Cs$_2$HfS$_3$ in P2$_1$/m, (010) surface, d$_{slab}$ = 5.8 Å / DFT (PBEsol) / mean distance to the nearest neighbour 2.704 Å / distance between the film's outermost nuclei 6.928 Å / shortest distance between two atoms 2.316 Å
Mo2WSe3Te3, sheet / DFT (PBEsol) / mean distance to the nearest neighbour 2.584 Å / height between the outermost atoms 3.474 Å / lattice constant a 5.856 Å / mean distance from W to its 6 nearest neighbours 2.616 Å / mean distance from Mo to its 6 nearest neighbours 2.614 Å
Ba$_2$PtAuAs$_2$ in P$\bar{6}$m2, (11$\bar{2}$0) surface, d$_{slab}$ = 4.4 Å / DFT (PBEsol) / mean distance to the nearest neighbour 2.675 Å / distance between the film's outermost nuclei 2.906 Å / shortest distance between two atoms 2.397 Å
VBGe2 in P3m1, (11-20) surface, 3.6 Å film / DFT (PBEsol) / mean distance to the nearest neighbour 2.185 Å / distance between the film's outermost nuclei 3.152 Å / shortest distance between two atoms 2.069 Å
Ca$_2$Sb in I4/mmm, (100) surface, d$_{slab}$ = 7.1 Å / DFT (PBEsol) / mean distance to the nearest neighbour 3.167 Å / distance between the film's outermost nuclei 5.842 Å / shortest distance between two atoms 3.031 Å
TiP-type HfAs, (11$\bar{2}$0) surface, d$_{slab}$ = 5.6 Å / DFT (PBEsol) / mean distance to the nearest neighbour 2.563 Å / distance between the film's outermost nuclei 4.176 Å / shortest distance between two atoms 2.510 Å
ZnO in P42/mnm, (100) surface, 8.3 Å film / DFT (LDA) / mean distance to the nearest neighbour 1.868 Å / distance between the film's outermost nuclei 6.029 Å / shortest distance between two atoms 1.827 Å
ZnWO$_4$ in P2/c, (001) surface, d$_{slab}$ = 9.9 Å / DFT (PBEsol) / mean distance to the nearest neighbour 1.845 Å / distance between the film's outermost nuclei 9.298 Å / shortest distance between two atoms 1.788 Å
tetragonal Sr$_2$MgWO$_6$, (100) surface, d$_{slab}$ = 8.2 Å / DFT (r2SCAN) / mean distance to the nearest neighbour 1.987 Å / distance between the film's outermost nuclei 7.787 Å / shortest distance between two atoms 1.806 Å
Ni2Cu3, (001) film, about 13 Å thick ({110} on the underlying cubic axes), with Ir for the outermost Ni / DFT (PBE) / mean distance to the nearest neighbour 2.508 Å / height between the outermost atoms 11.62 Å / distance from a replaced site to the nearest atom of the rest of the film 2.566 Å
SrCu$_2$Sb$_2$ in P4/nmm, (110) surface, d$_{slab}$ = 4.5 Å / DFT (r2SCAN) / mean distance to the nearest neighbour 2.667 Å / distance between the film's outermost nuclei 2.955 Å / shortest distance between two atoms 2.548 Å
FePtNi2 in Pmmm, (110) surface, 4.2 Å film / DFT (PBEsol) / mean distance to the nearest neighbour 2.437 Å / distance between the film's outermost nuclei 2.192 Å / shortest distance between two atoms 2.404 Å
RuNiGe2 in Pmn21, (100) surface, 7.9 Å film / DFT (PBEsol) / mean distance to the nearest neighbour 2.364 Å / distance between the film's outermost nuclei 6.301 Å / shortest distance between two atoms 2.310 Å
Sn$_2$SeTe in R$\bar{3}$m, (11$\bar{2}$0) surface, d$_{slab}$ = 6.5 Å / DFT (PBEsol) / mean distance to the nearest neighbour 2.926 Å / distance between the film's outermost nuclei 4.307 Å / shortest distance between two atoms 2.868 Å
MnCoAlSi in F$\bar{4}$3m, (110) surface, d$_{slab}$ = 5.9 Å / DFT (PBEsol) (remark: doubtful) / mean distance to the nearest neighbour 2.379 Å / distance between the film's outermost nuclei 4.427 Å / shortest distance between two atoms 2.336 Å
Pd$_2$In$_3$ in P$\bar{3}$m1, (10$\bar{1}$0) surface, d$_{slab}$ = 12.0 Å / DFT (PBE) / mean distance to the nearest neighbour 2.750 Å / distance between the film's outermost nuclei 10.86 Å / shortest distance between two atoms 2.664 Å